Calculated properties

Crystal; Space group; System; Theory; Remark; Result; expt.
In5CuSe8; No. 5; neutral In monovacancy (site 2 of 4), cell size N_atoms = 28; WC; doubtful: the moment doesn't fit the electron count, so bands are partly filled on this k-mesh; "calculated width of the largest electronic gap close to EF 0.220 eV; calculated energy of the lowest unoccupied state relative to the highest occupied state 0.000 eV"; undoped In5CuSe8 (phase not stated): optical gap = 1.32 eV (ordered vacancy compound)
CsBeBr3; C2/m; Se substituting for Br (5-fold site), 1 in 24; DD-RSH-CAM; doubtful; calculated width of the largest electronic gap close to EF 3.927 eV; -
spinel manganese dioxide; -; Cr dopant on a Mn site, 1 in every 8 substituted; HSE06; not the ground state; "calculated width of the largest electronic gap close to EF 2.140 eV; calculated energy of the lowest unoccupied state relative to the highest occupied state 2.140 eV; total magnetic moment per cell 23 μB; largest local spin magnetic moment μ_spin 3.043 μB"; undoped MnO2 (β, P42/mnm): band gap = 0.26 eV
silver tetrachloroaurate; -; Mg dopant on an Ag site in a sheet, 1 in every 6 substituted; HSE06; -; "calculated width of the largest electronic gap close to EF 1.843 eV; calculated energy of the lowest unoccupied state relative to the highest occupied state 0.000 eV"; -